Calculated properties

With DFT-PBEsol, we obtain for BaPbSr2Hf4O12 (space group I4/mmm) (ε_biax = +1% in the (001) plane, all other strains zero) a calculated band gap of 3.56 eV.
Calculations on K3MoI6 (space group Fm-3m) (same cell size and shape as K3MoBr6) with LAK yield a calculated band gap of 2.02 eV.
With HSE06@PBE, we obtain for GeSi2N4 (space group Pm) (uniaxial [010] strain of +1.5%) a calculated band gap of 4.81 eV.
With DFT (r2SCAN), we obtain for BaTiO3 (space group Amm2) (+3% uniaxial strain along [010]) a calculated band gap of 2.77 eV. As measured, unstrained BaTiO3 (perovskite, P4mm) has a band gap of 3.3 eV (approximate).